DFT results

With DFT-r2SCAN, we obtain for Sr3AlN3 (space group P63/m) (T/K = 300) a frequency at 50% cumulative lattice thermal conductivity for 100 nm grains of 71 1/cm and a frequency at 90% cumulative lattice thermal conductivity for 100 nm grains of 168 1/cm.
Calculations on Ba2SrIn2O6 (space group I4/mmm) with DFT-r2SCAN yield a shortest In–O distance of 2.09 Å, a shortest Ba–O distance of 2.57 Å and a shortest Sr–O distance of 2.64 Å.